| formula | case | theory | remark | length of the shortest silicon–chlorine bond [Å] | longest Si–Cl bond length [Å] | bonded Si–Si distance [Å] | height relative to the topmost heavy atom of the surface before adsorption [Å] |
|---|---|---|---|---|---|---|---|
| clean NiAl(110) | Si atom (in Cl5Si2; bonded to 3 Cl and Si) of reacted Si2Cl6 (split into Cl5Si2 (on Ni) and Cl (on Al and Ni)), coverage 1.08 per nm² | r2SCAN+rVV10 | other products may be lower | 2.04 | 2.06 | 2.36 | 3.7 |